Calculated properties

According to rev-vdW-DF2, the band of the bend of OH bonded to two Hf (the 3rd highest in wavenumber of 7 such; 2 modes per cell) at the reacting site before the step O-H* + O-Hf(OH)3* → (O)2Hf(OH)2* + H2O (earlier: HfCl4 binds at O-H and loses Cl as HCl, then H2O replaces the grafted group's Cl with OH, releasing HCl (three times)) on hydroxylated monoclinic HfO2(-111) with terminal and bridging OH densities of 2.3 and 2.3 nm⁻² respectively (1.3 nm² cell) (remark: such values missed their lab check in r2SCAN+rVV10) has a harmonic vibrational frequency (intensity-weighted average) of 817 cm^-1.

According to HSE06 on r²SCAN geometries, an O atom (bonded to 1 In, 1 Ga and 1 Zn; 3.61 Å from the defect) at an O vacancy with two H 3.6 and 3.9 Å away (charge +2; as one H on metal and a hydroxyl; the missing O was bonded to 1 In and 3 Zn; the metals nearest to the vacant site are Zn at 1.7 Å, Zn at 2.2 Å, Zn at 2.2 Å, In at 2.5 Å and Zn at 3.0 Å) in amorphous In-Ga-Zn oxide (In:Ga:Zn = 2:1:3) (remark: such values missed their lab check; a learned potential made the glass) has an electric quadrupole coupling constant C_Q of the O-17 nucleus of 4.35 MHz.

According to RPBE//r²SCAN+rVV10, the reaction Zr(CF3COO)3* + F* + CF3COOH(g) → Zr(CF3COO)4* + HF(g) at the added Zr atom (originally bonded to 6 F) on β-ZrF4(100) with one added ZrF4 unit (1.54 nm² cell) (remark: not checked against measurements; a state may be metastable) has a ΔE_uptake of the ligand of 0.74 eV.

According to RPBE ΔSCF on r²SCAN+rVV10 geometries, a surface Ti atom (bonded to 8 Si, and to N of the adsorbate; 0.1 Å above the adsorbate-free surface's top heavy atom) beside reacted ZrCp(NMe2)3 (split into C9H17N2Zr (on Si and Ti) and C2H6N (on Ti)) on bare C54-TiSi2(001) (coverage 0.64 per nm²) (remark: its lab check passed, but had no case like this; the thin slab distorts; the surface is metastable, as it has a lower form; its calibration, in a metal, may not carry over; other products may be lower) has an EB(Ti 2p3/2) (EF = 0, calibrated to one experimental line) of 454.09 eV.

Experimentally, CdSe (P63mc) has a defect level above the valence band of 0.3 eV (for Ni, single donor (0/+)) and a defect level above the valence band of 0.32 eV (for Ni, donor (0/+), substitutional on cation site). According to r²SCAN+rVV10 with HSE06 band edges, a substitutional nickel impurity at the cadmium site (Ni_Cd) in wurtzite cadmium selenide (remark: spin-orbit coupling matters here, and is left out; less sure for a partly filled d or f shell; this method missed its lab check) has an ε(0/+1) − Ev of 0.25 eV and an Ec − ε(0/+1) of 1.33 eV.

According to B3LYP-D4/C-PCM, the aqueous cleavage of the Si-O bond of Si(CH3)(OH)2-OSiH3 (a cluster model of a low-k organosilicate) by HF2⁻ (1 further explicit water, etchant at 1 mol/L, associative path) (remark: this method missed its lab check; with so few waters the barrier may be far off) has a free energy rise between the two structures that determine the ωB97M-V barrier (25 °C) of 67.3 kJ/mol.

At the r²SCAN + Landauer transport level, the fcc Rh Σ9 (221)[1-10] symmetrical tilt grain boundary containing Ta (substituting for Rh, 4.62 solute atoms per nm²) (remark: this method missed its lab check on pure metals' clean boundaries; may not be converged) shows a change in specific resistance relative to the clean grain boundary of 0.236 fΩ m², a resistance–area product (RA) of 0.640 fΩ m², a mean electron reflectance of 59.1 % and an area-normalized Landauer conductance of 0.9234 ×10¹⁵ S/m².

At the DD-r²SCAN level, a substitutional osmium impurity at the gallium site (Os_Ga) in gallium phosphide (GaP) (net spin 1 μB at charge 0 and 2 μB at charge -1) (remark: the spin is unsure; such values missed their lab check) shows a Franck–Condon energy EFC in final charge state 0, from the ground-state geometry of initial charge state -1 of 0.18 eV, a Huang–Rhys factor in charge state 0, starting from the geometry of charge state -1 of 9.3, a 1D effective phonon energy ħΩ, charge 0, 0/-1 CCD of 17 meV, a Franck–Condon energy EFC in final charge state -1, from the ground-state geometry of initial charge state 0 of 0.17 eV, a Huang–Rhys factor in charge state -1, starting from the geometry of charge state 0 of 9.0 and a 1D effective phonon energy ħΩ, charge -1, 0/-1 CCD of 17 meV.

According to r²SCAN+rVV10, O2 on unpassivated GaSb(110) (coverage 0.63 per nm², intact) (remark: a bond of the surface opens) has a shortest adsorbate–surface O–Ga distance of 1.98 Å and a largest change in O-O bond length on adsorption of 0.329 Å.

According to HSE06 hybrid DFT, Hf on Al's site next to Zr on Al's site in α-Al2O3 [R-3c] (charge +1, spin 1/2, about C3 symmetry, nucleus: Al with 6 O at 1.81 to 1.99 Å, 2.93 Å from the atom with the most spin, mean of 3 alike) (remark: the isotropic part lacks core polarization) has an a_iso(²⁷Al) of 3.52 MHz and a ²⁷Al anisotropic hyperfine constant b (A∥ = a + 2b) of 0.42 MHz.

According to r²SCAN on HSE06 geometries, a substitutional nitrogen impurity at the oxygen site neighboring a substitutional tantalum impurity at the hafnium site (N_O–Ta_Hf) in ordered Hf0.5Zr0.5O2 [Pc, No. 7] (polar orthorhombic phase, Hf and Zr in alternate (001) planes, charge +1, spin 1/2, on the O site with 2 Hf and 1 Zr at a mean 2.11 Å, about C1 symmetry, nucleus: O with 1 Ta at 2.15 Å, 2 Zr at 2.17 to 2.31 Å, 1 Hf at 2.18 Å and 1 O at 2.46 Å, 2.63 Å from the atom with the most spin) (remark: this charge is never the stable one; in a test radical the isotropic part was over 25% off the all-electron value) has a ¹⁷O A_iso of -20.6 MHz and an A_dip(¹⁷O) (A∥ = A_iso + 2A_dip) of -7.95 MHz.

According to RPBE//r²SCAN+rVV10, the etch reaction SrF2(s) + 2 pyridine(g) → SrF2(py)2(g) (py = pyridine) of bulk crystalline SrF2 [Fm-3m] (remark: only r2SCAN+rVV10 has a lab check's verdict) has an overall reaction energy per removed atom of 1.94 eV.

At the ωB97M-V/SMD//B3LYP-D4 level, the reaction of the HF2⁻ anion with Si(OSiH3)(OH)2–OSiH3 (model compound for SiO2) that cleaves the Si–O linkage in water (4 further explicit waters, etchant at 1 mol/L, associative path) (remark: this method missed its lab check; the change with temperature is unreliable) shows a Gibbs energy of activation at 80 °C taken as the largest increase from the reactants or any preceding minimum of 55.1 kJ/mol and a log10 of the Eyring rate constant per bond (s⁻¹) at 80 °C and 1 M etchant of 4.7.

At the harmonic transition-state theory on r²SCAN+rVV10//rev-vdW-DF2 level, the reaction Mo((CH3)3CN)2(N(CH3)2)2* → Mo(CH3C(CH2)(CH3)N)((CH3)3CN)(N(CH3)2)2* + H* on Mo(110) precovered with 4.6 CO per nm² (1.75 nm² cell) (remark: the same calculation in rev-vdW-DF2 missed its lab check on clean surfaces' barriers; may be too fast, as any rise to the separated fragments isn't counted) shows a log₁₀ of the forward rate constant kf (s⁻¹) at 200 °C of 6.8, a log₁₀ of the forward rate constant kf (s⁻¹) at 300 °C of 7.8 and a log₁₀ of the forward rate constant kf (s⁻¹) at 400 °C of 8.6.

According to vdW-DF2, MoCl5 adsorbed on bare Ta(110) (coverage 0.81 per nm², intact) (remark: at best metastable, as a reacted form is lower in r2SCAN+rVV10) has a shortest adsorbate–surface Mo–Ta distance of 2.71 Å.

According to r²SCAN+rVV10, layered hexagonal phase of ZnO with zirconium on 4.17% of the cation sites and a compensating cation-vacancy concentration of 4.17% of those sites, constrained to stay flat (stress-free, one quasi-random Zn44Zr2O48 cell) has a mean qB(Zn) of 1.31 e, a mean qB(Zr) of 2.56 e and a mean qB(O) of -1.31 e.

At the RPBE level, rhombohedral germanium telluride (GeTe) [R3m, No. 160] (polar rhombohedral structure, in shear on (10-11) along [-12-10], other stresses relaxed) (remark: the same calculation in r2SCAN missed its lab check; the functionals may not fail in the same way) shows an ideal shear strength (ISS) taken as the first peak in true stress of 1.90 GPa.

At the DD-PBE0 on HSE06 geometries level, a substitutional nitrogen impurity at the oxygen site neighboring a substitutional sulfur impurity at the oxygen site (N_O–S_O) in zinc oxide (ZnO) (charge +2, spin 1/2, about C1 symmetry, nucleus: Zn with 3 O at 1.91 to 1.95 Å and 1 S at 2.38 Å, 3.3 Å from the atom with the most spin) (remark: the isotropic part lacks core polarization) shows a ⁶⁷Zn isotropic hyperfine interaction A_iso of -5.66 MHz and an axial component (A∥ − A_iso)/2 of the ⁶⁷Zn hyperfine tensor of 2.63 MHz.

At the r²SCAN on HSE06 geometries level, a substitutional nitrogen impurity at the oxygen site neighboring a substitutional nitrogen impurity at the oxygen site (N_O–N_O) in hexagonal lanthanum oxide [P-3m1, No. 164] (charge +2, spin 1, on the O site with 6 La at a mean 2.73 Å and the O site with 4 La at a mean 2.39 Å, about Cs symmetry, nucleus: N with 1 N at 1.26 Å and 3 La at 2.46 to 2.61 Å, part of the defect, 1.26 Å from the atom with the most spin) (remark: in a test radical the isotropic part was over 25% off the all-electron value) shows an isotropic part of the nitrogen-14 hyperfine tensor of 17.2 MHz and a nitrogen-14 anisotropic hyperfine parameter (A∥ − a)/2 of -10.4 MHz.

According to PBEsol + Kubo-Greenwood, amorphous Co65W35 (melt-quenched, begun with parallel moments, atoms at rest, two spin channels in parallel) (remark: this method missed its lab check on glasses; spin mixing could raise it; not fully relaxed; a learned potential made the glass) has a ρ0 of 123 μΩ cm.

According to r2SCAN meta-GGA, an O atom (bonded to 1 In, 1 Ga and 2 Zn; 3.22 Å from the defect) at interstitial H (charge +1; as a hydroxyl; nearest metals Zn at 2.4 Å, Zn at 2.5 Å, Zn at 2.5 Å, In at 2.6 Å and In at 3.0 Å) in non-crystalline In–Ga–Zn oxide with [In]:[Ga]:[Zn] = 2:1:2 (remark: not checked against measurements; a learned potential made the glass; includes a lasting rearrangement of the glass; without the cell's charged background, about 0.2 eV higher per unit of positive charge; with the core hole its sign may differ) has an initial-state oxygen 1s core-electron binding energy minus its mean value in the film without defects of 0.65 eV and an initial-state contribution to the O 1s binding energy shift, referenced to the same atom with no defect present of 0.16 eV.

At the r²SCAN+rVV10//rev-vdW-DF2 level, Si2H6 on Si-precovered (13.7 nm⁻²), Si-terminated NbSi2(10-12) (1.53 nm² cell) (remark: the same calculation in rev-vdW-DF2 missed its lab check on clean surfaces; an adsorbed state may be short-lived; it may split as it lands; the layer has a lower arrangement that the search missed; it binds differently on the clean surface) shows an adsorption energy relative to that on the clean surface (positive = destabilized) of 0.58 eV.

At the DD-RSH-CAM level, a substitutional gadolinium impurity at the molybdenum site (Gd_Mo) in 2H-molybdenum ditelluride (remark: the carriers may be the host's own; this method missed its lab check on levels) shows an emission FWHM at room temperature for electron capture in charge state 0 of 0.16 eV.

At the r²SCAN+rVV10 on rescaled r²SCAN geometries level, one O atom captured by the N monovacancy in tetragonal Ta4N5 [I4/m, No. 87] (the lowest of the inequivalent N sites, O next to 5 Ta and 1 N, including the vacancy's formation, O taken from H2O with release of H2, removed N referred to the pure element) (remark: not checked against measurements) shows an energy of solution ΔE_sol (ZPE not included) of 1.08 eV and a ZPE-corrected solution energy (ZPE from r2SCAN) of 0.85 eV.